DFT results

Compound  Space group  System  Theory  Remark  Result  experiment
RbCsBr2  R-3m  -  r²SCAN+SOC  -  ΔE_f -2.1 eV per atom  -
Ru3Ir  Pmm2  -  DFT-LDA  -  ΔE_f 0.0 eV per atom  -
Ga4AsBi3  R3m, no. 160  -  rVV10  -  average DOS within approximately ±0.2 eV of the Fermi level 0.120 states/eV per atom  -
chalcopyrite CuInS2  -  -  HSE06 hybrid DFT  -  lattice constant a 5.551 Å; c-axis length 11.19 Å; theoretical density 4.673 g cm⁻³; mean nearest-neighbour distance 2.378 Å; average distance between Cu and its 4 nearest neighbours 2.345 Å  a = 5.52 Å (298 K), density 4.75 g/cm³ (chalcopyrite)
RbNaTe  P4/nmm, no. 129  -  r2SCAN meta-GGA  -  electron effective mass m* 0.24 m_e  -
Zn3CdSSe2Te  Pm, no. 6  -  r2SCAN meta-GGA  -  theoretical density 5.239 g cm⁻³; mean nearest-neighbour distance 2.455 Å; lattice constant a 7.126 Å; lattice parameter b 4.114 Å; c-axis length 7.183 Å; conventional-cell β 109.5 degrees  -
ordered MoSi0.5Ge1.5  Amm2, no. 38  -  SCAN  -  average DOS within approximately ±0.2 eV of the Fermi level 0.104 states/eV per atom  -
LuLiO2  P63/mmc, no. 194  -  r²SCAN+D3(BJ)  -  volume 14 Å^3/atom  -
Au2SnSb  R-3m  -  DFT (PBEsol)  -  lattice constant a 4.062 Å; c-axis length 18.92 Å; theoretical density 11.69 g cm⁻³; mean nearest-neighbour distance 2.826 Å  -
In2GaAlSe4  C2, no. 5  -  r2SCAN meta-GGA  -  softest optical mode frequency at q = 0 (negative if unstable) 23.10 cm-1; relative permittivity ε_r (electronic contribution, averaged over directions) 8.514; mean long-wavelength refractive index 2.918  -
CaMg2Bi2  P-3m1, no. 164  under biaxial strain of -1.5% in the (0001) plane  r2SCAN meta-GGA  without LO-TO splitting  maximum zone-center phonon frequency (no LO-TO splitting) 243 cm-1  -
FeP4  C2221  -  r2SCAN meta-GGA  without LO-TO splitting  maximum zone-center phonon frequency (no LO-TO splitting) 524 cm-1  -